Computed values

[HSE06] interstitial O near the interface of SiO2 on GaN(1-100), 0.7 Å into the amorphous SiO2 from interface 1, bonded to 2 Ga + 1 Si at charge +2, bonded to 1 Ga + 1 Si at charge -2 (remark: one site in one model; includes a wider rearrangement of the stack; the defect moves or rebonds away from this site; this method missed its lab check; includes rebonding): optical (vertical) defect level for charge +1 → 0, referenced to the valence band edge of GaN = 2.96 eV, energy gained by relaxing the defect in charge state 0 from the geometry of charge state +1 = 1.94 eV, ΔQ (+1/0) = 18.7 amu^½ Å
[HSE06] an N vacancy near the interface of Si3N4 on GaN(1-100), 0.5 Å into the GaN from interface 2, at a site bonded to 3 Ga + 1 Si (remark: one site in one model; one charge is only metastable; this method missed its lab check): optical (vertical) defect level for charge -3 → -2, referenced to the valence band edge of GaN = 3.41 eV, energy gained by relaxing the defect in charge state -2 from the geometry of charge state -3 = 0.66 eV, ΔQ (-2/-3) = 2.0 amu^½ Å